DFT results

crystal	case	method	remark	result
wurtzite GaN	Hg dopant on a Ga site, charge state -1	DFT-r2SCAN	such values missed their lab check	nitrogen 1s initial-state chemical shift in binding energy, referenced to the perfect lattice and averaged over the 3 atoms in the lower-valued of 2 distinct sets lying 2.2 Å from the centre of the defect -0.86 eV; initial-state ΔE_B(N 1s) w.r.t. perfect crystal (one atom at r = 2.2 Å from defect center, higher-valued of 2 site types at this r) -0.76 eV
Si2Cl6* → SiCl2SiCl3* + Cl* on Ni/Si-terminated NiSi(111) with 1.7 preadsorbed CH2CHCH2 per nm²	supercell area of 1.16 nm²	harmonic transition-state theory on RPBE//rev-vdW-DF2	may be too fast, as any rise to the separated fragments isn't counted; the reactant is unbound in this method, so this means little	base-10 logarithm of the forward reaction rate constant in s⁻¹ at 200 °C 0.9; base-10 logarithm of the forward reaction rate constant in s⁻¹ at 300 °C 3.0; base-10 logarithm of the forward reaction rate constant in s⁻¹ at 400 °C 4.4
amorphous In-Zn oxide (In:Zn = 5:1)	In atom (bonded to 6 O; 3.82 Å from the defect) at an O vacancy holding one H (charge +1; as H on metal; the missing O was bonded to 3 In; nearest metals In at 2.1 Å, In at 2.3 Å, In at 2.4 Å, Zn at 3.1 Å and In at 3.8 Å)	DFT-r2SCAN	such values missed their lab check, which had only other elements; a learned potential made the glass	¹¹⁵In quadrupole coupling C_Q (eQV_zz/h) 119 MHz; EFG asymmetry parameter η 0.56
reaction Al(dmap)(CH3)* → Al(CH3)* + dmap* on Al/Cu-terminated η2-CuAl(001) (axes b < c < a)	dmap: 1-dimethylamino-2-propoxide	harmonic transition-state theory on r2SCAN+rVV10//rev-vdW-DF2	the same calculation in rev-vdW-DF2 missed its lab check on barriers; DFT didn't follow the whole path	base-10 logarithm of the forward reaction rate constant in s⁻¹ at 200 °C 1.6; base-10 logarithm of the forward reaction rate constant in s⁻¹ at 300 °C 3.7; base-10 logarithm of the forward reaction rate constant in s⁻¹ at 400 °C 5.1; base-10 logarithm of the per-site reverse rate constant in s⁻¹ at 300 °C and unit coverages 7.7
Ar at the Σ7 symmetric tilt grain boundary with [0001] tilt axis and (21-30) boundary plane in hcp Ru	Γ = 1/0.61 atoms/nm²	RPBE	only its sign in r2SCAN was checked against measurements; the host has moments that may be an artifact	Rice-Wang change in work of separation per solute atom, solute left in its as-cleaved position (negative if embrittling) -5.02 eV
amorphous In2O3	In atom (bonded to 6 O; 3.60 Å from the defect) at an O vacancy holding one H (charge +1; as H on metal; the missing O was bonded to 4 In; nearest metals In at 1.9 Å, In at 2.2 Å, In at 2.2 Å, In at 2.7 Å and In at 3.4 Å)	LAK on r2SCAN geometries	such values missed their lab check, which had only other elements; a learned potential made the glass	¹¹⁵In quadrupole coupling C_Q (eQV_zz/h) 299 MHz
F occupying the oxygen site in a-InGaZnO4	at an O position whose bonds measured 1.84 and 1.88 Å to Ga and 2.03 Å to Zn before the defect was introduced	DD-PBE0	a learned potential made the glass; not checked against measurements; one site in one model; one of its charges may have a lower form; includes a lasting rearrangement of the glass	trap depth E_c − E_t (+1/−1) -0.87 eV
hydroxylated monoclinic HfO2(-111), with 2.3 terminal OH and 2.3 bridging OH per nm²	Sb atom (in C4H12N2Sb; bonded to 2 N, and to O of the surface) of the adsorbed product of the step O-H* + Sb(NMe2)3 → O-Sb(NMe2)2* + HNMe2, coverage 0.76 per nm²	HSE06 ΔSCF on r2SCAN+rVV10 geometries	not checked against measurements; the product may have lower forms; less sure, as electrons probably drifted into a level that the hole pulls down	core-level Sb 3d5/2 binding-energy shift (relative to Sb bonded to 3 N in gaseous Sb(NMe2)3) 0.60 eV